Crystal & Symmetry & Theory & Remark & Result \\
\hline
K$_{2}$O$_{8}$RbTmV$_{2}$ & P$\bar{3}$m1 & r2SCAN & 4f levels left out & calculated E$_{gap}$ 3.8 eV \\
Co$_3$PtO & No. 166 & r2SCAN & - & density ρ 11.09 g/cc; signed distance to the hull of all other phases (positive above) 365 meV per atom; atomisation energy per atom 4.73 eV atom⁻¹; density of states at the Fermi level 0.35 per eV per atom \\
KSrSiTe$_3$ & No. 64 & the study of doping limits (r²SCAN, against HSE06's band edges) & - & E$_C$ − E$_F$ at the n-type doping limit 1.37 eV \\
SbAs2I9 & P1 & r²SCAN+rVV10 & - & ΔE$_f$ -0.2 eV atom⁻¹ \\